Calculated properties

Compound & Space group & Functional & Debye temperature (elastic) [K] \\
\hline
trigonal YCuS$_{2}$ & P3m1 & DFT (PBEsol) & 352.5 \\
kesterite CuAgZnSnS$_{4}$ & - & MACE-MPA-0 (machine-learned potential) & 249.1 \\
rhombohedral Mg$_{4}$CdTe$_{5}$ & R3m & DFT (PBEsol) & 176.3 \\
monoclinic SrScAgTe$_{3}$ & P2$_{1}$/m & DFT (PBEsol) & 185.1 \\
triclinic YSeS & P1 & DFT (PBEsol) & 275.1 \\
monoclinic Pb$_{5}$S$_{3}$Se$_{2}$ & C2/m & DFT (PBEsol) & 219.8 \\
orthorhombic Ni$_{2}$Al & Pnma & DFT (PBEsol) & 480.6 \\
rhombohedral Ta$_{3}$Fe$_{7}$CoSn & R3m & PET-OMat-S (machine-learned potential) & 344.1 \\
tetragonal LiCd$_{2}$GaTe$_{4}$ & I$\bar{4}$2m & PBEsol+D3(BJ) & 164.5 \\
tetragonal MoGaO$_{4}$ & I4$_{1}$/a & MACE-MPA-0 (machine-learned potential) & 501.1 \\
triclinic Mg$_{2}$Hg$_{4}$S$_{2}$Te$_{3}$Se & P1 & r2SCAN meta-GGA & 163.7 \\
Cs2NiCl5 & I4mm & r2SCAN meta-GGA & 143.2 \\